At the r²SCAN level, MnNi2Pt (#123) shows a total magnetic moment per atom of 1.36 μ_B/atom.

At the r²SCAN level, Th3P2 (I41/amd) shows a total magnetic moment per atom of 0.00 μ_B/atom.

At the r²SCAN level, F4HgPb (#123) shows a volume per atom of 15.6 A^3/atom.

According to r2SCAN+rVV10, Hf3Te2V (#12) has a formation energy per atom of -0.46 eV atom⁻¹.

According to an optimally tuned hybrid (PBE-based), Cl6Cs2LuRb (#225) has a tuned short-range Hartree–Fock exchange fraction of 47.8 % and a spread of the WF selected for tuning of 6.39 Å².

At the PBE level, C3Gd2Mo2 (#12) shows a formation energy per atom of -0.32 eV atom⁻¹.

At the r²SCAN level, F4LuNa (#123) shows a volume per atom of 12.6 A^3/atom.

At the optB86b-vdW level, rhombohedral Sm shows a formation energy per atom of 0.00 eV atom⁻¹.

According to r²SCAN, O4PuSr (#12) (remark: the magnetic order is undecided) has a maximum local moment m_max of 1.99 μB, a μ_0M of 0.29 T and a min(E_non-FM) − E_FM of 0.0 meV per magnetic atom.

At the r²SCAN level, C2GdRu (#63) shows a shear modulus μ of 96 GPa and an elastic modulus (E) of 244 GPa.

At the r²SCAN level, LaNiSb (#194) (without spin polarization) shows a formation energy per atom of -0.97 eV atom⁻¹.

According to r2SCAN+rVV10, BiEuO4 (#15) has a volume per atom of 13.5 A^3/atom.